clean TiN(100) surface, reaction [C5H7N2]* + Mo(CO)6 → [C5H7N2]Mo(CO)5* + CO at a full inhibitor layer of 1,3-dimethylimidazol-2-ylidene (bound by IMe → C5H7N2* + ½ H2; 3.4 per nm²), surface cell area 1.78 nm² | r2SCAN+rVV10 (remark: not checked against measurements; from a constrained structure, not a true saddle) | transition-state energy relative to the separated reactants: 2.50 eV
bare amorphous HfO2, reaction Ru(tmm)(CO)3 → Ru(tmm)(CO)2* + CO (Ru(tmm)(CO)3 = tricarbonyl(trimethylenemethane)ruthenium) at a full inhibitor layer of butanethiol (bound by BuSH → C4H9S* + H*; 0.8 per nm²), 1.19 nm² cell | rev-vdW-DF2//r2SCAN+rVV10 (remark: not checked against measurements; from a constrained structure, not a true saddle; one patch of a glass that a learned potential made) | transition-state energy relative to the separated reactants: 1.11 eV | reaction barrier from the adsorbed state: 2.03 eV | ΔETS, inhibited minus uninhibited surface, each at its best site: 0.68 eV
clean Ru(0001), reaction HfCp(NMe2)3 → C11H22HfN3* + H* (by C-H scission; HfCp(NMe2)3 = (cyclopentadienyl)tris(dimethylamido)hafnium) at a full inhibitor layer of benzenethiol (bound by PhSH → C6H5S* + ½ H2; 1.9 per nm²), surface cell area 1.57 nm² | optB88-vdW//r2SCAN+rVV10 (remark: not checked against measurements; the inhibitors move aside, over an unknown barrier) | transition-state energy relative to the separated reactants: 0.27 eV | reaction barrier from the adsorbed state: 1.29 eV | ΔETS, inhibited minus uninhibited surface, each at its best site: 2.44 eV | reaction energy from the separated reactants to the adsorbed products: -0.35 eV
OH-terminated amorphous SiO2 (4.1 OH nm⁻²), reaction O-[C3H9Si]* + Al(iBu)3 → O-Al(iBu)2* + [C3H9Si]iBu (Al(iBu)3 = triisobutylaluminium) at a full inhibitor layer of (dimethylamino)trimethylsilane (bound by SiMe3(NMe2) + H* → SiC3H9* + C2H7N; 2.8 per nm²), surface cell area 1.45 nm² | ωB97M-V//r2SCAN+rVV10 (remark: not checked against measurements; from a constrained structure, not a true saddle; one patch of a glass that a learned potential made; the slab has a lower form) | transition-state energy relative to the separated reactants: 1.32 eV | reaction barrier from the adsorbed state: 2.14 eV
clean W(110), reaction Hf(NO3)4 → HfN4O12* (with its ring open) at a full inhibitor layer of aniline (bound by aniline → C6H6N* + ½ H2; 2.7 per nm²), surface cell area 1.48 nm² | r2SCAN+rVV10 (remark: not checked against measurements; from a constrained structure, not a true saddle; the inhibitors move aside, over an unknown barrier) | transition-state energy relative to the separated reactants: -2.75 eV
clean Cu(111), reaction [C6H5N]H* + SiH2(NEt2)2 → [C6H5N]SiH2(NEt2)* + HNEt2 (SiH2(NEt2)2 = bis(diethylamino)silane) at a full inhibitor layer of aniline (bound by aniline → C6H6N* + ½ H2; 5.4 per nm²), less one molecule per cell,, surface cell area 1.48 nm² | r2SCAN+rVV10 (remark: not checked against measurements; a higher saddle may lie on the way; an unconfirmed saddle) | transition-state energy relative to the separated reactants: 1.91 eV | reaction barrier from the adsorbed state: 2.50 eV